[RPBE] hexagonal gallium nitride (GaN) (No. 186), wurtzite, [2-1-10] tension under constant 2 GPa hydrostatic tensile stress, other stress components relaxed, stress and strain relative to the hydrostatic state: true tensile stress (at 15% tensile strain) = 26.5 GPa, true tensile stress (at 17.5% tensile strain) = 28.5 GPa, true tensile stress (at 20% tensile strain) = 29.9 GPa, true tensile stress (at 22.5% tensile strain) = 30.7 GPa, true tensile stress (at 25% tensile strain) = 31.1 GPa, true tensile stress (at 27.5% tensile strain) = 31.1 GPa
[DFT-PBEsol] Si (Fd-3m), ordered alloy with Zn on 1 of 16 Si sites, neutral Si15Zn cell of symmetry F-43m, in tension along [111], other stresses relaxed: true tensile stress (at 15% tensile strain) = 17.1 GPa, true tensile stress (at 17.5% tensile strain) = 18.4 GPa, true tensile stress (at 20% tensile strain) = 18.8 GPa, true tensile stress (at 22.5% tensile strain) = 18.4 GPa
[RPBE] cubic tantalum nitride (TaN) (No. 225), tensile loading in the [111] direction, uniaxial stress state (remark: in r2SCAN the structure is unstable, or nearly so, even before it's strained): true tensile stress (at 45% tensile strain) = 89.8 GPa, true tensile stress (at 47.5% tensile strain) = 91.1 GPa, true tensile stress (at 50% tensile strain) = 91.7 GPa, true tensile stress (at 52.5% tensile strain) = 91.4 GPa, true tensile stress (at 55% tensile strain) = 90.7 GPa, true tensile stress (at 57.5% tensile strain) = 89.4 GPa
[DFT-PBEsol] cubic cobalt disilicide (CoSi2) (No. 225), cubic fluorite, constant equitriaxial tension of 2 GPa plus stretching along [111], other σ components relaxed, Δσ and Δε taken from the equitriaxial state: true tensile stress (at 1% tensile strain) = 2.33 GPa, true tensile stress (at 2.5% tensile strain) = 5.49 GPa, true tensile stress (at 5% tensile strain) = 9.79 GPa, true tensile stress (at 7.5% tensile strain) = 11.9 GPa, true tensile stress (at 8.8% tensile strain) = 12.2 GPa, true tensile stress (at 10% tensile strain) = 12.7 GPa
[RPBE] gallium arsenide (GaAs) (No. 216), periodically ordered alloy containing 1 Zn_Ga per 8 Ga lattice sites, F-43m Ga7ZnAs8 cell, zero net charge, [111] tensile loading, transverse and shear stresses relaxed: true tensile stress (at 1% tensile strain) = 0.93 GPa, true tensile stress (at 2.5% tensile strain) = 2.29 GPa, true tensile stress (at 5% tensile strain) = 4.45 GPa, true tensile stress (at 7.5% tensile strain) = 6.40 GPa, true tensile stress (at 10% tensile strain) = 8.06 GPa, true tensile stress (at 12.5% tensile strain) = 9.25 GPa
[RPBE] AlN (P63mc), wurtzite structure, in uniaxial strain normal to (11-20), lateral lattice held (remark: past the first instability in r2SCAN): true tensile stress (at 24% tensile strain) = 43.7 GPa, true tensile stress (at 27% tensile strain) = 44.1 GPa, true tensile stress (at 30% tensile strain) = 43.7 GPa, true tensile stress (at 33% tensile strain) = 42.7 GPa
[RPBE] cubic aluminum (Al) (No. 225), tensile loading in the [210] direction, uniaxial stress state: true tensile stress (at 15% tensile strain) = 5.01 GPa, true tensile stress (at 16.2% tensile strain) = 4.93 GPa, true tensile stress (at 17.5% tensile strain) = 4.75 GPa
[DFT-PBEsol] Cu (Fm-3m), under a constant hydrostatic pressure of 8 GPa, in tension along [111], other stresses relaxed, stress and strain counted from the hydrostatic state: true tensile stress (at 1% tensile strain) = 2.77 GPa, true tensile stress (at 2.5% tensile strain) = 6.71 GPa, true tensile stress (at 5% tensile strain) = 12.7 GPa, true tensile stress (at 7.5% tensile strain) = 17.9 GPa, true tensile stress (at 10% tensile strain) = 22.2 GPa